low-density amorphous structure of InGaZnO4 at 4.75 grams per cubic centimetre, Ga atom (neighbours O at 1.79, 1.85 and 1.93 Å; nearest metal Zn at 2.92 Å; 1.85 Å from the defect) with the most spin in its sphere at an O vacancy (charge +1; the missing O was bonded to 1 In and 2 Ga; nearest metals Ga at 1.9 Å, In at 2.2 Å, Ga at 2.6 Å, Zn at 3.2 Å and Zn at 3.3 Å) by HSE06 on r2SCAN geometries (remark: not checked against measurements; a learned potential made the glass; this method's Ga and In couplings were 30 to 70% too small in two measured radicals; the isotropic part lacks core polarization; this form is never the stable one in HSE06) => ⁶⁹Ga isotropic hyperfine coupling constant 1142 MHz, smallest-magnitude principal value of the ⁶⁹Ga hyperfine tensor 1090 MHz, ⁶⁹Ga hyperfine principal value (intermediate in magnitude) 1094 MHz, ⁶⁹Ga hyperfine coupling Azz (largest-magnitude principal value) 1242 MHz